| Crystal | System | Method | Remark | Energy relative to the bulk rutile (P42/mnm) phase and free NH3 and H2O at 0 K [meV per cation] | E<sub>bulk</sub>(parent crystal) − E<sub>bulk</sub>(rutile, P42/mnm) [meV per cation] |
|---|---|---|---|---|---|
| 6-cation-layer unsupported (112) slab of anatase TiO<sub>2</sub> (space group I41/amd) | after replacement of 1 O with 1 NH per 29 Å² on each of the two surfaces | r2SCAN+rVV10 | not checked against measurements; these methods wrongly put other TiO2 phases below rutile | 536.6 | -4.3 |